Calculated properties

compound & symmetry & functional & remark & mixing energy relative to In$_2$Ga$_4$PAs$_5$ and In$_2$Ga$_4$PSb$_5$ in the Pm structure [meV atom⁻¹] \\
\hline
monoclinic In$_2$Ga$_4$PSb$_4$As & Pm & RPBE & doubtful: it includes the strain energy of another functional's geometry & 12.57 \\
monoclinic In$_2$Ga$_4$PSbAs$_4$ & Pm & DFT (LDA) & - & 12.85 \\